Calculated properties

(111) slab in vacuum with 8 cation layers cleaved from bulk cubic HfO<sub>2</sub> (space group P-43m), bare surfaces, constrained to its original symmetry by r²SCAN+rVV10 (remark: not checked against measurements; keeps its phase only while its symmetry is held) => mean cation Bader charge in cation layer 7 (counted from the face with the higher vacuum level) 2.69 e, mean cation Bader charge in cation layer 8 (counted from the face with the higher vacuum level) 2.67 e
a free-standing (001) film of 8 cation layers cut from polar orthorhombic (Pca21) ZrO2, polar axis c, in-plane lattice relaxed, with areas as cut, bare, faces named by its polarization as cut by r²SCAN+rVV10 (remark: not checked against measurements; the film left that phase as it relaxed, and what it became depends on the search) => mean cation Bader charge in cation layer 7 (counted from the polarization's positive face) 2.67 e, mean cation Bader charge in cation layer 8 (counted from the polarization's positive face) 2.61 e
a free-standing (101) film of 8 cation layers cut from polar orthorhombic (Pca21) Hf0.5Zr0.5O2, polar axis c, Hf and Zr in alternate planes, 1×2 cell, with 1 × (OH⁻ added on the positive face and H⁺ added on the negative face) per 74 Å² cell by r²SCAN+rVV10 (remark: not checked against measurements) => mean cation Bader charge in cation layer 7 (counted from the polarization's positive face) 2.67 e, mean cation Bader charge in cation layer 8 (counted from the polarization's positive face) 2.61 e